Simulation summary

Crystal & Symmetry & Functional & Remark & Energy of mixing from InTe and GaTe in the I4/mcm structure [meV/atom] \\
\hline
In3GaTe4 & I422 & PBE & doubtful: the cell and its end members may not have kept one structure & 26.11 \\